Computed values

Calculations on a neutral La vacancy in La2NiPtO6 (P21/c) (40-atom cell) with r2SCAN+rVV10 yield a total spin magnetic moment of the cell of 5 μB and a max. atomic spin moment m_s of 1.507 μB. With DFT-PBEsol, we obtain for substitutional Nb on the Ga site (NbGa) in chalcopyrite silver gallium disulfide (#122) (1 in 8) a total spin magnetic moment of the cell of 1.926 μB and a max. atomic spin moment m_s of 1.007 μB. Calculations on substitutional Se on the O site (SeO) (next to 2 Ge) in GdMnGe2O7 (#67) (1 in 28) with DFT-PBEsol yield a total spin magnetic moment of the cell of 44 μB and a max. atomic spin moment m_s of 6.869 μB. Calculations on a neutral I vacancy defect (VI) (site 1 of 3) in CsTaI6 (#15) (32-atom cell) with DFT-PBEsol yield a total spin magnetic moment of the cell of 1 μB and a max. atomic spin moment m_s of 0.447 μB. With DFT (LDA), we obtain for a neutral Te vacancy (4-fold site) in Y2PbTe4 (P-1) (35-atom cell) a total spin magnetic moment of the cell of 0.000 μB and a max. atomic spin moment m_s of 0.000 μB. Calculations on a neutral Fr vacancy defect (VFr) in FrCuCl3 (#15) (30-atom cell) with DFT-r2SCAN yield a total spin magnetic moment of the cell of 7 μB and a max. atomic spin moment m_s of 0.680 μB. Calculations on a neutral Sb vacancy defect (VSb) (next to 3 Ga and 1 In) in In2Ga3PSb4 (#8) (30-atom cell) with DFT-r2SCAN (remark: doubtful: the moment doesn't fit the electron count, so bands are partly filled on this k-mesh) yield a total spin magnetic moment of the cell of 0.556 μB and a max. atomic spin moment m_s of 0.061 μB. With r2SCAN-L, we obtain for a neutral In vacancy defect (VIn) in Rb2TlInO4 (#10) (32-atom cell) a total spin magnetic moment of the cell of 3 μB and a max. atomic spin moment m_s of 0.241 μB.